1. YVGe (space group #129): r2SCAN meta-GGA spectral reflectance R(λ) at 450 nm 46 %, spectral reflectance R(λ) at 550 nm 47 %, spectral reflectance R(λ) at 633 nm 51 %, spectral reflectance R(λ) at 650 nm 51 %